compound	case	theory	remark	nuclear quadrupole coupling constant C_Q of ¹⁷O [MHz]
indium gallium oxide (amorphous, 1 In per 5 Ga)	O atom (bonded to 2 Ga; 3.20 Å from the defect) at an O vacancy holding two H (charge 0; as two H on metals; the missing O was bonded to 3 Ga; nearest metals Ga at 1.9 Å, Ga at 1.9 Å, Ga at 2.1 Å, Ga at 3.1 Å and Ga at 3.6 Å)	HSE06 on r2SCAN geometries	such values missed their lab check; a learned potential made the glass	5.86